Calculations on B on Si's site next to interstitial H in α-quartz SiO2 (space group P3221) (charge -1, spin 1/2, about C1 symmetry, nucleus: O with 2 Si at 1.61 Å, 2.43 Å from the atom with the most spin) with r²SCAN on HSE06 geometries (remark: this charge is never the stable one; in a test radical the isotropic part was over 25% off the all-electron value) yield a ¹⁷O Fermi contact term of -14.6 MHz and an A$_{dip}$(¹⁷O) (A∥ = A$_{iso}$ + 2A_dip) of -4.01 MHz.

Calculations on Sc on Hf's site in monoclinic HfO2 (space group P21/c) (charge 0, spin 1/2, about C1 symmetry, nucleus: O with 2 Hf at 2.02 to 2.03 Å and 1 Sc at 2.14 Å, 2.75 Å from the atom with the most spin) with PBEsol on HSE06 geometries (remark: a lower, rearranged state exists) yield a ¹⁷O Fermi contact term of -3.13 MHz, an A$_{dip}$(¹⁷O) (A∥ = A$_{iso}$ + 2A_dip) of -9.74 MHz, a ¹⁷O nuclear quadrupole coupling e²Qq/h of 1.05 MHz and a net spin within the atom's Voronoi cell of 0.062 electrons.